First-principles data

At the PBE level, Mg2CdZnO4 (Imm2) shows a cell volume per atom of 11.0 Å^3/atom. At the vdW-DF-C09 level, NiAs-type NiTe (P63/mmc) shows a frequency of the lowest Γ-point optical mode (negative values denote imaginary frequencies) of 75.69 cm-1. According to LDA, SrN2 (I4/mmm) has a DOS within ~0.2 eV of EF of 0.519 states/eV per atom and an average vF of 5.033 10⁵ m/s. According to PBE, a two-dimensional (2D) nanosheet of In5GaSe6 (remark: doubtful) has an ionisation energy of 5.95 eV. At the MACE-MPA-0 (machine-learned potential) level, dhcp Al shows a frequency of the lowest Γ-point optical mode (negative values denote imaginary frequencies) of 80.40 cm-1. At the revTPSS level, GaB5N6 (P-62m) (remark: doubtful: it includes the strain energy of another functional's geometry) shows a formation enthalpy of -0.86 eV/atom. At the r2SCAN level, Na2OsBr6 (Fm-3m) shows a DOS within ~0.2 eV of EF of 0.508 states/eV per atom, a spin polarisation near the Fermi level of -100 % and a maximum atom-resolved spin moment of 1.236 μ_B. According to vdW-DF-C09, Sc2Ge2Te5 (P-3m1) (-3.6% strain applied along the [0001] axis) has a theoretical lowest direct bandgap of 0.564 eV. According to r2SCAN, Au (Fm-3m) has a DOS within ~0.2 eV of EF of 0.272 states/eV per atom, an average vF of 14.16 10⁵ m/s, a free-carrier plasma energy averaged over all directions of 9.118 eV and a direction-averaged ρλ of 8.528 10⁻¹⁶ Ω m². Measurements on it find a plasma energy of 9.02 eV (Drude fit to measurements, epsilon infinity taken as 1). According to PBEsol, Mg2H2GeO5 (Imm2) (+1.5% shear, axes [010] and [001]) (remark: doubtful) has a mh* (harmonic average over directions) of 5.865 m_0. At the HSE06@PBE level, ordered AlTe0.5Se0.25S0.25 (P3m1) shows a theoretical lowest direct bandgap of 1.909 eV. According to SevenNet-l3i5 (machine-learned potential), ordered Mg0.5Hg0.5S (R3m) has a cell volume per atom of 25.1 Å^3/atom. According to MACE-MPA-0 (machine-learned potential), Hf3Ti3NiAl2 (Amm2) has a formation enthalpy of -0.28 eV/atom. At the PBE level, Cu2ScGaO4 (P-3m1) shows a formation enthalpy of -1.81 eV/atom. According to LAK, ordered Hf0.5Zr0.25Ti0.25O2 (C222) (remark: doubtful: it includes the strain energy of another functional's geometry) has a formation enthalpy of -3.76 eV/atom. At the optB88-vdW level, ordered Sn0.3Ge0.4Si0.3 (Cm) (under biaxial strain of -3% in the (001) plane) shows a DOS within ~0.2 eV of EF of 0.118 states/eV per atom.